| crystal | symmetry | system | theory | result | lab value |
|---|---|---|---|---|---|
| Pu3Al | P4mm | aluminum-site tin, sublattice concentration 1/8 | r²SCAN | density of states within about 0.4 eV of the Fermi level 1.519 states/eV per atom; spin polarisation near the Fermi level 1.21 %; net spin moment of the cell 0.371 μB; largest spin moment on one atom 4.601 μB | - |
| Ag5Se4 | I4/m | - | PBEsol | density of states within about 0.4 eV of the Fermi level 0.464 states/eV per atom | - |
| Zr2RuGa3 | P63/mmc | - | HSE06 | density of states within about 0.4 eV of the Fermi level 0.524 states/eV per atom | - |
| NaCl-type PuSb | - | - | r²SCAN | density of states within about 0.4 eV of the Fermi level 1.868 states/eV per atom; spin polarisation near the Fermi level 92.01 %; largest spin moment on one atom 4.984 μB | ordered moment 0.63 μB (for Pu) |